## bare (111) facet of bixbyite-structured Y2O3, reaction Y* + Al(C2H5)3(g) → [1 Al in Y's place]* + Y(C2H5)3(g) at a top Y atom (originally bonded to 5 O), surface unit cell of 1.94 nm²
HSE06-D3(BJ)//r2SCAN+rVV10 results
remark: not checked against measurements
energy change of the conversion reaction: 3.33 eV